Computed values

Within ωB97X-D3(BJ), the gas-phase reaction Ti(N(CH3)2)4 + Si(NH2)4 → Ti(NHSi(NH2)3)(N(CH3)2)3 + HN(CH3)2 (second reactant: a molecular model of an amino group; surface modeled: silicon nitride) (remark: the new group bends back onto the metal, which a surface may not allow) is found to have a Ti-N distance (new bond in the first product) of 1.96 Å, a Ti-N Mayer bond order (new bond in the first product) of 0.89 and a Hirshfeld charge on the Ti in the first product of 0.49 e.